Calculated properties

GaN4Sc2Y [Cmmm] by GGA-PBEsol (remark: without LO-TO splitting) → ω_max(Γ) 614 1/cm
N3Ti4 [Cmmm], -2.25% uniaxial strain along [010], other dimensions held by HSE → DOS within ~0.2 eV of E_F 0.369 states/eV per atom, strain energy 7.740 meV atom⁻¹, uniaxial stress (+ tensile, − compressive) -10.75 GPa
HfSc2Zn6 [P6/mmm] by HSE (remark: doubtful: it includes the strain energy of another functional's geometry) → E_f -0.3 eV per atom
In4BPSb4 [R3m] by GGA-PBEsol → elastic constant C44 21.64 GPa, Poisson's ratio (Hill) 0.309, Vickers hardness H_V from an empirical formula 3.367 GPa, longitudinal sound speed in the polycrystalline material 3.793 km s⁻¹, v_t (polycrystal) 1.994 km s⁻¹, Debye characteristic temperature from elastic data 215.4 K
tetragonal strontium tungsten oxide, -0.75% uniaxial strain along [110] by r²SCAN → strain energy 0.284 meV atom⁻¹, uniaxial stress (+ tensile, − compressive) -0.818 GPa
AuMoNiTi [P4mm] by GGA-PBEsol → ρ_0λ within the basal plane 7.189 10⁻¹⁶ Ω m², ρλ figure of merit for c-axis transport 13.08 10⁻¹⁶ Ω m²
L12 Pd3Sn [Pm-3m], +2.4% biaxial strain in the (001) plane by GGA-PBEsol → frequency of the lowest Γ-point optical mode (negative values denote imaginary frequencies) 95.12 1/cm
AgLa2Mg [Fm-3m] by HSE → elastic constant C44 28.74 GPa, Poisson's ratio (Hill) 0.328
MnInCd [Pmmm] by r²SCAN → calculated band gap E_g 0.0 eV
ordered In0.25Al0.75As [P-43m], -1.6% uniaxial strain along [001] by r²SCAN → calculated smallest valence-to-conduction band gap at the same k-point 1.785 eV
δ-AuSn, +1% uniaxial strain along [11-20] by r²SCAN → DOS within ~0.2 eV of E_F 0.313 states/eV per atom, mean carrier speed at the Fermi energy 11.80 10⁵ m/s, unscreened plasma energy averaged over polarisation directions 7.458 eV, orientationally averaged ρλ figure of merit 11.02 10⁻¹⁶ Ω m²
CaO3Sr2 [P-3m1], +1% biaxial strain in the (0001) plane, other dimensions held by HSE → calculated smallest valence-to-conduction band gap at the same k-point 5.049 eV